First-principles data

Calculations on Au1 Pt1 Zn6 (C2/m) with r2SCAN yield an unscreened Drude plasma frequency ħω_p of 7.24 eV, a lowest unscreened intraband plasma energy over electric-field directions of 6.69 eV, a first (lowest) plasmon energy of 12.14 eV, a plasmonic quality factor −ε$_{1}$/ε$_{2}$ at 633 nm of 0.92, a solar absorptance of an opaque sample of 26 % and a visible transmittance T$_{vis}$ at a film thickness of 10 nm of 22 %.

With r2SCAN, we obtain for Ti4GeC2S (P-6m2) a C 2p electron count per atom (filled states) of 3.4, an occupied C 2p band centre relative to E$_{F}$ of -3.70 eV, a S 3p electron count per atom (filled states) of 4.6 and an occupied S 3p band centre relative to E$_{F}$ of -5.27 eV.

With HSE06, we obtain for Ca6 O8 Zr1 (Fm$\bar{3}$m) a calculated minimum direct band gap of 5.76 eV and a calculated band gap including spin-orbit coupling of 5.74 eV.

With r²SCAN+rVV10, we obtain for potassium bismuthide (P6$_{3}$cm) a nearest-neighbour K–Bi distance of 3.55 angstrom.

With r2SCAN, we obtain for Cu1 Si1 Sm1 (P6$_{3}$/mmc) a L* of 69, an a* value of 13, a b* coordinate in CIELAB colour space of 12 and a CIE 1976 a,b chroma of 18.

With r²SCAN+U, we obtain for Co1 F4 Rb2 (I4/mmm) a nearest-neighbour Co–F distance of 2.03 angstrom and a nearest-neighbour Rb–F distance of 2.83 angstrom.

With r²SCAN+U, we obtain for Br6 Ga1 K1 U1 (P$\bar{3}$1c) a mean Bader effective charge Q$_{B}$ of K of 0.87 e, a mean Bader effective charge Q$_{B}$ of Ga of 0.70 e, a mean Bader effective charge Q$_{B}$ of U of 2.26 e and a mean Bader effective charge Q$_{B}$ of Br of -0.64 e.

With r2SCAN, we obtain for Al3 Hf3 Rh2 (P$\bar{6}$2m) an energy width ΔE of the hyperbolic window of 0.00 eV and an average imaginary part of the interband relative permittivity (800–2500 nm) of 43.

Calculations on Ag1 Ni1 P2 Sr2 (P$\bar{6}$m2) with r2SCAN yield an electronic density of states at the Fermi level N(E$_{F}$) of 0.34 per eV per atom.

With r2SCAN, we obtain for Ga2 Ir1 Zn8 (C2/m) an electronic density of states at the Fermi level N(E$_{F}$) of 0.26 per eV per atom.

With r2SCAN, we obtain for KRu2O6 (P-31m) a K 3p electron count per atom (filled states) of 6.0, an occupied K 3p band centre relative to E$_{F}$ of -11.86 eV, a Ru 4d electron count per atom (filled states) of 5.5, an occupied Ru 4d band centre relative to E$_{F}$ of -4.61 eV, an O 2p electron count per atom (filled states) of 4.7 and an occupied O 2p band centre relative to E$_{F}$ of -3.59 eV.

Calculations on Na6Ca3P4S16 (R3m) with r2SCAN yield a formation energy from the elements of -1.19 eV per atom.